Calculated properties

We ran transition-state theory on r²SCAN+rVV10 (no better than guessing on published processes) on the initial uptake of HfI4 with no inhibitor on W(110) (clean) vs. a-SiO2 (4.1 OH nm⁻²) (precursor at 10 Pa) (remark: this method missed its lab check on sticking probabilities; first steps on ideal surfaces, not a film's selectivity; one patch of a glass that a learned potential made; the reference surface relaxed to a lower form; the slab has a lower form; this approach missed its lab check on selectivity; uptake on W(110) may be too high) and found that its lg of the substrate-to-substrate uptake rate ratio, W(110) divided by SiO2, T = 150 °C is 0.0, its lg of the substrate-to-substrate uptake rate ratio, W(110) divided by SiO2, T = 250 °C is 0.0 and its lg of the substrate-to-substrate uptake rate ratio, W(110) divided by SiO2, T = 350 °C is 0.0.